{"compound": "manganese monosilicide", "space_group": "P4/mmm, tetragonal", "system": "(110) surface", "method": "r2SCAN", "surface energy [J/m²]": 1.1}
{"compound": "Ba2Fe3IrAs4", "space_group": "Ibam", "system": "(010) surface", "method": "r2SCAN", "surface energy [J/m²]": 0.8}
{"compound": "wurtzite lithium fluoride", "system": "(10-13) surface", "method": "r2SCAN", "surface energy [J/m²]": 0.8, "measured": "LiF (Fm-3m): surface energy 0.34 J/m² (experimental)"}
{"compound": "tetragonal molybdenum nickel boride", "system": "(110) surface, spin-paired calculation", "method": "r2SCAN", "surface energy [J/m²]": 3.5}
{"compound": "iron disilicide", "space_group": "P4/mmm, tetragonal", "system": "(111) surface", "method": "r2SCAN", "surface energy [J/m²]": 1.9}
{"compound": "Cr3TeSe2", "space_group": "P63/mmc", "system": "(10-10) surface", "method": "r2SCAN+rVV10", "surface energy [J/m²]": 0.7}
{"compound": "ordered Hg0.5Zn0.5S", "space_group": "I-42d, tetragonal", "system": "(102) surface", "method": "r2SCAN+rVV10", "surface energy [J/m²]": 0.5}
{"compound": "LaCoB4", "space_group": "Pbam", "system": "(021) surface", "method": "r2SCAN", "surface energy [J/m²]": 1.6}
{"compound": "GeHf4O16Zr3", "space_group": "I-4m2, tetragonal", "system": "(100) surface", "method": "r2SCAN", "surface energy [J/m²]": 1.5}
{"compound": "LiS3Sc2", "space_group": "P-3m1, trigonal", "system": "(0001) surface", "method": "r2SCAN", "surface energy [J/m²]": 0.5}
{"compound": "chalcopyrite GeSb2Zn", "space_group": "I-42d, tetragonal", "system": "(213) surface", "method": "r2SCAN+D4", "remark": "may be polar", "surface energy [J/m²]": 0.7}
{"compound": "B12H9Mg", "space_group": "Cm, monoclinic", "system": "(10-1) surface", "method": "r2SCAN", "remark": "may be polar", "surface energy [J/m²]": 0.6}
{"compound": "AgCd2Te3Tl", "space_group": "P63/mmc, hexagonal", "system": "(11-21) surface", "method": "r2SCAN+rVV10", "surface energy [J/m²]": 0.3}
{"compound": "Na5LiB6O12", "space_group": "C2", "system": "(20-3) surface", "method": "r2SCAN", "surface energy [J/m²]": 0.4}
{"compound": "Al8Na5Ni5O24", "space_group": "Amm2, orthorhombic", "system": "(100) surface", "method": "r2SCAN", "surface energy [J/m²]": 0.4}
{"compound": "CuSe4S2Br2", "space_group": "P-1", "system": "(111) surface", "method": "r2SCAN+rVV10", "surface energy [J/m²]": 0.2}
{"compound": "Zr3Ta2Ga2Si", "space_group": "Cmcm", "system": "(100) surface", "method": "r2SCAN", "surface energy [J/m²]": 2.3}
{"compound": "Cr8LaSi8Th3", "space_group": "P4/mmm, tetragonal", "system": "(113) surface", "method": "r2SCAN", "surface energy [J/m²]": 1.6}
{"compound": "MoAl12", "space_group": "Im-3", "system": "(310) surface", "method": "r2SCAN", "surface energy [J/m²]": 1.3}
{"compound": "NiAs-type chromium monotelluride", "system": "(20-23) surface", "method": "r2SCAN", "surface energy [J/m²]": 0.5}
{"compound": "tellurium dioxide", "space_group": "P21/c, monoclinic", "system": "(10-1) surface", "method": "r2SCAN+D4", "surface energy [J/m²]": 0.2}
{"compound": "GdHf4Fe5", "space_group": "P4/mmm", "system": "(001) surface", "method": "r2SCAN", "surface energy [J/m²]": 1.3}
{"compound": "Mn3Cu2", "space_group": "I4/mmm", "system": "(001) surface", "method": "r2SCAN", "surface energy [J/m²]": 1.9}
{"compound": "ordered Mg3Sb1.5As0.5", "space_group": "P3m1, trigonal", "system": "(11-20) surface", "method": "r2SCAN+rVV10", "surface energy [J/m²]": 0.7}
{"compound": "Cu3SSe3Ta", "space_group": "R3m, rhombohedral", "system": "(10-11) surface", "method": "r2SCAN", "surface energy [J/m²]": 0.5}
{"compound": "La2CuNiO5", "space_group": "P2/c", "system": "(110) surface", "method": "r2SCAN+U", "surface energy [J/m²]": 0.9}
{"compound": "N3NaSi2", "space_group": "Cmc21, orthorhombic", "system": "(110) surface", "method": "r2SCAN", "surface energy [J/m²]": 1.6}
{"compound": "Ru2Ti3W5", "space_group": "P4/mmm, tetragonal", "system": "(215) surface", "method": "r2SCAN", "surface energy [J/m²]": 3.4}
{"compound": "FeLiSe2", "space_group": "P3m1, trigonal", "system": "(01-12) surface", "method": "r2SCAN+rVV10", "remark": "perhaps lowered by a distortion", "surface energy [J/m²]": 0.3}
{"compound": "N28Si16Sr3Ti4", "space_group": "P-43m, cubic", "system": "(100) surface", "method": "r2SCAN", "surface energy [J/m²]": 1.7}
{"compound": "KNaTc2O6", "space_group": "Fm-3m", "system": "(311) surface", "method": "r2SCAN", "surface energy [J/m²]": 0.9}
{"compound": "N2OPY", "space_group": "Pnma, orthorhombic", "system": "(101) surface", "method": "r2SCAN", "remark": "perhaps lowered by a distortion", "surface energy [J/m²]": 0.4}